According to DFT (r2SCAN), interfacial N in the Ir(111)/bcc-Ta(110) coincidence-lattice supercell (most stable site, one solute atom per 0.77 nm², matched at 6:5 surface cells, rotated by 19.5°, Ta strained by 0.8% and -1.3%) (remark: an idealized interface, with no sites tried inside the Ta) has a distance between the nitrogen solute and its closest tantalum neighbor of 2.02 angstrom, a N solute charge from Bader analysis of -1.72 e and a Voronoi volume of the N solute of 10.7 Å³.

At the DFT (r2SCAN) level, N at the coincidence interface of Cu(111) with bcc Ta(110) (most stable site, one solute atom per 0.78 nm², matched at 14:10 surface cells, rotated by 10.2°, Ta strained by 3.1% and -2.7%) (remark: an idealized interface, with no sites tried inside the Ta) shows a distance between the nitrogen solute and its closest tantalum neighbor of 2.03 angstrom, a distance between the nitrogen solute and its closest copper neighbor of 2.79 angstrom, a N solute charge from Bader analysis of -1.74 e and a Voronoi volume of the N solute of 10.7 Å³.

According to DFT (r2SCAN), interstitial N at the coincidence interface of Si-terminated CoSi2(111) with bcc Ta(110) (most stable site, one solute atom per 1.22 nm², matched at 5:8 surface cells, rotated by 24.7°, Ta strained by 0.5% and -1.5%) (remark: an idealized interface, with no sites tried inside the Ta) has a distance between the nitrogen solute and its closest tantalum neighbor of 1.99 angstrom, a N solute charge from Bader analysis of -1.72 e and a Voronoi volume of the N solute of 10.9 Å³.